First-principles data

GGA-PBEsol predicts that ScYO₃ (Cm) has a mean electronic relative permittivity of 4.435 and a long-wavelength refractive index (mean over directions) of 2.106.
GGA-PBEsol predicts that substitutional phosphorus on the sulfur site in a sheet of SnS₂ (substituted fraction x = 1/24) (remark: doubtful) has an electron affinity of 6.08 eV.
r2SCAN meta-GGA predicts that neutral molybdenum on the gallium site in Mo₂GaC MAX phase (supercell size: 32 atoms) has a density of states within about 0.4 eV of the Fermi level of 0.597 states/eV per atom.
GGA-PBEsol gives a (0 0 1)-oriented B1 NbC surface (t_film = 9.0 Å) a density of states within about 0.2 eV of the Fermi level of 0.415 states/eV per atom.
GGA-PBEsol predicts that a (112̄0)-oriented ordered ZnS₀.₇₅Se₀.₂₅ surface (P3m1) (t_film = 5.7 Å) has a mean distance to the nearest neighbour of 2.282 Å, a distance between the film's outermost nuclei of 4.386 Å and a shortest distance between two atoms of 2.237 Å.
DFT-LDA predicts that a sheet of CdCl2-type NiCl₂ (2 ML) has an ionization energy of 6.55 eV.
GGA-PBE predicts that ScIn2N3 (Cmc21) (remark: doubtful) has a hole mass (harmonic mean over directions) of 3.807 m_e.
PBE0 gives GaAl3PSbAs2 (Pm) a calculated band gap of 2.01 eV.
DFT-LDA predicts that a (001) film of CuAl5 (about 13 Å thick ({111} on the underlying cubic axes), with Pt for the outermost Al) has a work function of 4.90 eV.
HSE06@PBE predicts that a (112̄0)-oriented ordered Mg₀.₅Zn₀.₅Te surface (P3m1) (t_film = 6.6 Å) has an ionization energy of 6.08 eV.
GGA-PBEsol gives ordered Mg₀.₅Cd₀.₅Cu₂SiSe₄ (Pm) a mean distance from Mg to its 4 nearest neighbours of 2.594 Å and a mean distance from Cd to its 4 nearest neighbours of 2.646 Å.
r²SCAN+D3(BJ) predicts that In substituting for Sn (site 2 of 2) in Zr2Sn2S7Se (P3m1) (1 in 6) (remark: doubtful: the moment doesn't fit the electron count, so bands are partly filled on this k-mesh) has a calculated widest gap near the Fermi level of 0.851 eV and a calculated gap between filled and empty levels of 0.000 eV.
HSE06@PBE predicts that substitutional phosphorus on the arsenic site in Na₃AsSe₃ (P2₁3) (substituted fraction x = 1/4) has a calculated widest gap near the Fermi level of 2.776 eV and a calculated gap between filled and empty levels of 2.776 eV.
LDA (VWN) predicts that a sheet of Ge₂Si (I4/mmm) (2 ML) (remark: doubtful) has a density of states within about 0.2 eV of the Fermi level of 0.377 states/eV per atom.
GGA-PBEsol predicts that a (0 0 1)-oriented BaAg₂TiSe₄ surface (I222) (t_film = 8.4 Å) has a surface energy of 0.25 J/m2.
GGA-PBEsol predicts that In substituting for Zn in Li4H3ZnN3 (Imm2) (1 in 4) (remark: doubtful: it includes the strain energy of another functional's geometry) has a substitution energy of 2.12 eV.
MS2 predicts that substitutional antimony on the silicon site in β-Si₃N₄ (substituted fraction x = 1/12) (remark: doubtful: it includes the strain energy of another functional's geometry) has a substitution energy of 6.75 eV.
DFT-LDA predicts that GeSb₂Se₂Te₂ (R3m) has a volume of 27.1 Å³/atom.
HSE06@PBE gives InGaC₃N₆ (R3c) a calculated band gap of 3.18 eV.
GGA-PBE predicts that substitutional chlorine on the sulfur site (next to 3 Re) in MoRe₃S₄Te₄ (R3m) (substituted fraction x = 1/8) (remark: doubtful: it includes the strain energy of another functional's geometry) has a substitution energy of 1.42 eV.
rev-vdW-DF2 gives ordered MnSe₀.₅Te₀.₅ (P4mm) a density of states within about 0.2 eV of the Fermi level of 0.679 states/eV per atom, a mean Fermi velocity of 2.655 10⁵ m/s, a spin polarisation near the Fermi level of 44.29 % and a largest spin moment on one atom of 1.574 μB.
GGA-PBE gives substitutional tin on the aluminum site (next to 6 Al and 6 Mn) in VMnAlC (P6̄m2) (Sn doping level: 12.5%) a lattice constant a of 2.913 Å, a lattice constant c of 12.71 Å, a mean distance from the doped site to its 12 nearest neighbours of 2.809 Å and a change in volume per atom of 1.867 %.
GGA-PBE predicts that a (1 1 1)-oriented Pd surface (t_film = 13.4 Å) has a density of states within about 0.2 eV of the Fermi level of 2.330 states/eV per atom.
GGA-PBE gives a neutral Si vacancy (site 1 of 3) in Si5C2Ge3 (C2) (30-atom cell) (remark: doubtful: the moment doesn't fit the electron count, so bands are partly filled on this k-mesh) a net spin moment of the cell of 0.673 μB and a largest spin moment on one atom of 0.171 μB.
HSE06@PBE predicts that the (001) surface of diamond cubic Si (Fd-3m) (5.4 Å film, hydrogen-capped) has a calculated smallest direct gap of 2.739 eV. Measurements on bulk Si (Fd-3m) find a smallest direct gap of 3.4 eV (298 K, at Γ).
GGA-PBE predicts that In2GaSn3 (I-4m2) has an energy of formation of 0.08 eV/atom.
GGA-PBE gives a (112̄0)-oriented ordered KSnAs₀.₅Sb₀.₅ surface (P3m1) (t_film = 4.3 Å) an ionization energy of 3.13 eV.
PBE+D3 gives Mg₃P₂ (P3̄m1) (remark: doubtful: it includes the strain energy of another functional's geometry) an energy of formation of -0.71 eV/atom. In experiments on Mg3P2 (Ia-3), the formation enthalpy is -464.42 kJ/mol (298 K).
vdW-DF-C09 gives monoclinic MoTe₂ a density of states within about 0.4 eV of the Fermi level of 0.378 states/eV per atom.
rev-vdW-DF2 gives a sheet of CrAsBr (P3m1) (4 ML) a cleavage energy of 0.41 J/m2.
GGA-PBEsol predicts that ordered InP₀.₈As₀.₂ (R3m) has a calculated widest gap near the Fermi level of 0.241 eV and a calculated gap between filled and empty levels of 0.241 eV.
PBE+D3(BJ) gives the (10-10) surface of wurtzite AlAs (P63mc) (14.0 Å film) an electron affinity of 3.69 eV. In the lab, AlAs (F-43m) shows an electron affinity of 3.5 eV (300 K).